DFT results

Within DFT-r2SCAN, a Ga atom (bonded to 5 O; 3.90 Å from the defect) at interstitial H (charge -1; as a hydroxyl; nearest metals Ga at 2.2 Å, Ga at 2.4 Å, In at 2.7 Å, In at 3.0 Å and Ga at 3.2 Å) in amorphous In-Ga mixed oxide with a molar In-to-Ga ratio of 1:5 (remark: such values missed their lab check; a learned potential made the glass; metals trap two of the electrons, and in HSE06 such forms are almost never as stable as charge +1; includes a lasting rearrangement of the glass) is found to have a ⁷¹Ga quadrupolar coupling constant C_Q of -28.7 MHz and an asymmetry ηQ of the quadrupole coupling tensor of 0.58.

Within LAK on r2SCAN geometries, a Ga atom (bonded to 4 O; 3.67 Å from the defect) at an O vacancy holding two H (charge +2; as one H on metal and a hydroxyl; the missing O was bonded to 2 Ga and 1 Zn; nearest metals Zn at 1.7 Å, Ga at 1.8 Å, Ga at 3.1 Å, Ga at 3.3 Å and Ga at 3.3 Å) in amorphous Ga-Zn mixed oxide with a molar Ga-to-Zn ratio of 2:1 (remark: such values missed their lab check; a learned potential made the glass; includes a lasting rearrangement of the glass) is found to have a ⁷¹Ga quadrupolar coupling constant C_Q of -15.5 MHz.

A Ga atom (bonded to 4 O at 1.81 to 1.85 Å) in amorphous In-Ga mixed oxide with a molar In-to-Ga ratio of 3:1 (defect-free, melt-quenched sample 5) was studied in HSE06 on r2SCAN geometries (remark: such values missed their lab check; a learned potential made the glass; the sign means little, as η is near 1), where its ⁷¹Ga quadrupolar coupling constant C_Q equals -13.4 MHz.

A Ga atom (bonded to 4 O; 3.07 Å from the defect) at an O vacancy (charge +2; the missing O was bonded to 2 In and 1 Ga; nearest metals In at 1.9 Å, In at 2.3 Å, Ga at 2.6 Å, Ga at 3.1 Å and In at 3.2 Å) in amorphous In-Ga mixed oxide with a molar In-to-Ga ratio of 1:1 was studied in HSE06 on r2SCAN geometries (remark: such values missed their lab check; a learned potential made the glass), where its ⁷¹Ga quadrupolar coupling constant C_Q equals -17.2 MHz.

A Ga atom (bonded to 4 O at 1.79 to 1.91 Å) in amorphous In-Ga mixed oxide with a molar In-to-Ga ratio of 1:2 (defect-free, melt-quenched sample 4) was studied in DFT-r2SCAN (remark: such values missed their lab check; a learned potential made the glass), where its ⁷¹Ga quadrupolar coupling constant C_Q equals 15.2 MHz and its asymmetry ηQ of the quadrupole coupling tensor equals 0.45.

Within DFT-r2SCAN, a Ga atom (bonded to 5 O; to 4 O without the defect; 2.42 Å from the defect) at interstitial H (charge -1; as a hydroxyl; nearest metals Ga at 2.4 Å, In at 2.7 Å, In at 2.8 Å, Ga at 2.8 Å and In at 3.0 Å) in amorphous In-Ga mixed oxide with a molar In-to-Ga ratio of 2:1 (remark: such values missed their lab check; a learned potential made the glass; it may ionize in a larger cell; metals trap two of the electrons, and in HSE06 such forms are almost never as stable as charge +1; the sign means little, as η is near 1) is found to have a ⁷¹Ga quadrupolar coupling constant C_Q of 19.3 MHz and an asymmetry ηQ of the quadrupole coupling tensor of 0.94.

Within HSE06 on r2SCAN geometries, a Ga atom (neighbours O at 1.91, 1.91, 1.92 and 1.99 Å; H at 1.64 Å; nearest metal Ga at 2.75 Å; 1.64 Å from the defect) at an O vacancy with one H 2.6 Å away (charge -1; as H on metal; the missing O was bonded to 4 Ga; the metals nearest to the vacant site are Ga at 1.5 Å, Ga at 1.8 Å, Ga at 2.3 Å, Ga at 2.3 Å and Ga at 3.3 Å) in non-crystalline Ga₂O₃ (remark: such values missed their lab check; a learned potential made the glass; metals trap two of the electrons) is found to have a ⁷¹Ga quadrupolar coupling constant C_Q of 11.8 MHz and an asymmetry ηQ of the quadrupole coupling tensor of 0.49.

Within DFT-r2SCAN, a Ga atom (bonded to 4 O at 1.81 to 1.86 Å) (the lower in coupling of 2 such) in amorphous Ga-Zn mixed oxide with a molar Ga-to-Zn ratio of 5:1 (defect-free, melt-quenched sample 6) (remark: such values missed their lab check; a learned potential made the glass) is found to have a ⁷¹Ga quadrupolar coupling constant C_Q of -14.0 MHz and an asymmetry ηQ of the quadrupole coupling tensor of 0.40.

A Ga atom (bonded to 4 O; 3.07 Å from the defect) at an O vacancy (charge +2; the missing O was bonded to 2 In, 1 Ga and 1 Zn; nearest metals In at 2.5 Å, Zn at 2.5 Å, In at 2.6 Å, Ga at 3.1 Å and Ga at 3.1 Å) in amorphous In-Ga-Zn oxide (In:Ga:Zn = 3:2:1) was studied in LAK on r2SCAN geometries (remark: such values missed their lab check; a learned potential made the glass), where its ⁷¹Ga quadrupolar coupling constant C_Q equals 22.2 MHz.

Within DFT-r2SCAN, a Ga atom (bonded to 4 O; 2.86 Å from the defect) at an O vacancy holding one H (charge +1; as H on metal; the missing O was bonded to 2 Ga and 1 Zn; nearest metals Ga at 1.8 Å, Ga at 1.9 Å, Zn at 2.2 Å, Ga at 2.9 Å and Zn at 3.4 Å) in amorphous indium gallium zinc oxide with an atomic ratio of In:Ga:Zn = 1:3:2 (remark: such values missed their lab check; a learned potential made the glass) is found to have a ⁷¹Ga quadrupolar coupling constant C_Q of 24.5 MHz and an asymmetry ηQ of the quadrupole coupling tensor of 0.73.

A Ga atom (bonded to 4 O; 2.71 Å from the defect) at an O vacancy holding one H (charge -1; as H on metal; the missing O was bonded to 2 Ga and 1 Zn; nearest metals Ga at 1.2 Å, Ga at 1.8 Å, Zn at 2.1 Å, Ga at 3.4 Å and Ga at 3.7 Å) in amorphous Ga-Zn mixed oxide with a molar Ga-to-Zn ratio of 1:1 was studied in LAK on r2SCAN geometries (remark: such values missed their lab check; a learned potential made the glass; metals trap two of the electrons; the sign means little, as η is near 1), where its ⁷¹Ga quadrupolar coupling constant C_Q equals -23.8 MHz.

A Ga atom (bonded to 5 O; 3.61 Å from the defect) at an O vacancy (charge 0; the missing O was bonded to 1 In and 3 Ga; nearest metals Ga at 1.4 Å, In at 2.0 Å, Ga at 2.3 Å, Ga at 2.6 Å and Ga at 3.5 Å) in amorphous indium gallium zinc oxide with an atomic ratio of In:Ga:Zn = 1:2:1 was studied in HSE06 on r2SCAN geometries (remark: such values missed their lab check; a learned potential made the glass), where its ⁷¹Ga quadrupolar coupling constant C_Q equals 7.2 MHz.

Within DFT-r2SCAN, a Ga atom (bonded to 5 O; to 4 O without the defect; 3.80 Å from the defect) at interstitial H (charge -1; as H on metal; nearest metals Zn at 1.8 Å, In at 1.9 Å, Ga at 2.9 Å, Zn at 2.9 Å and In at 3.1 Å) in amorphous In-Ga-Zn oxide (In:Ga:Zn = 1:4:1) (remark: such values missed their lab check; a learned potential made the glass; usually not the lowest form at this charge) is found to have a ⁷¹Ga quadrupolar coupling constant C_Q of 21.4 MHz and an asymmetry ηQ of the quadrupole coupling tensor of 0.65.

A Ga atom (bonded to 5 O; 3.08 Å from the defect) at an O vacancy holding one H (charge +1; as H on metal; the missing O was bonded to 3 In; nearest metals In at 1.9 Å, In at 2.1 Å, In at 2.3 Å, In at 3.1 Å and Ga at 3.3 Å) in amorphous indium gallium zinc oxide with an atomic ratio of In:Ga:Zn = 2:1:1 was studied in LAK on r2SCAN geometries (remark: such values missed their lab check; a learned potential made the glass), where its ⁷¹Ga quadrupolar coupling constant C_Q equals 15.4 MHz.

A Ga atom (bonded to 4 O; 3.84 Å from the defect) at an O vacancy with one H 3.4 Å away (charge -1; as H on metal; the missing O was bonded to 2 In, 1 Ga and 1 Zn; the metals nearest to the vacant site are In at 1.5 Å, In at 1.8 Å, In at 2.6 Å, In at 2.8 Å and Ga at 3.4 Å) in amorphous In-Ga-Zn oxide (In:Ga:Zn = 2:3:1) was studied in LAK on r2SCAN geometries (remark: such values missed their lab check; a learned potential made the glass; metals trap two of the electrons, and in HSE06 such forms are almost never as stable as charge +1), where its ⁷¹Ga quadrupolar coupling constant C_Q equals 19.4 MHz.

A Ga atom (bonded to 4 O; to 5 O without the defect; 2.28 Å from the defect) at an O vacancy (charge +2; the missing O was bonded to 1 In, 1 Ga and 2 Zn; nearest metals Zn at 2.2 Å, Ga at 2.3 Å, Zn at 2.4 Å, In at 2.6 Å and Zn at 3.4 Å) in amorphous indium gallium zinc oxide with an atomic ratio of In:Ga:Zn = 2:1:3 was studied in HSE06 on r2SCAN geometries (remark: such values missed their lab check; a learned potential made the glass), where its ⁷¹Ga quadrupolar coupling constant C_Q equals 18.3 MHz.